r2SCAN, on the structure from HSEsol, of the electrons alone, at long wavelengths predicts that ScInTe3 (C2/m) has an index of refraction computed with r²SCAN of 3.302 and a birefringence Δn (r2SCAN) of 0.211. r2SCAN+U gives Bi2NiO6 (P312) a calculated direct gap E_g^dir of 1.14 eV. DFT-r2SCAN predicts that Pu2C3-type dithorium tricarbide has a volume per atom of 15.7 Å³/atom. DFT-HSE06 predicts that calcite-type gallium orthoborate (R-3c) has a calculated band-gap energy of 6.26 eV. DFT-HSE06 gives KHgCl3 (Pnma) a calculated band-gap energy of 4.00 eV. r2SCAN, with independent particles predicts that In3Se4 (Fd-3m) has a k_film(365 nm) of 1.21 and a thin-film refractive index (n) at λ = 365 nm of 3.23. DFT-r2SCAN predicts that the (011) surface of AgGaSeS (I212121) has a surface energy σ of 0.39 J/m². DFT-HSE06 predicts that BaSr2O3 (Immm) has a magnetic moment of 0.00 μ_B/atom.